Calculated properties

With RPBE//r²SCAN+rVV10, we obtain for the reaction Al(NMe3)* + 3 F* → Al vacancy + AlF3(NMe3)(g) at a top Al atom (originally bonded to 3 F and 3 O) on fluorinated α-Al2O3(0001) with 10.2 F/nm² (for a reconstructed variant of the surface, lateral cell area 1.37 nm²) (remark: not checked against measurements; a state may be metastable; the surface has many rebuilt forms, and lower ones may exist) a desorption energy of the etch product of 1.99 eV.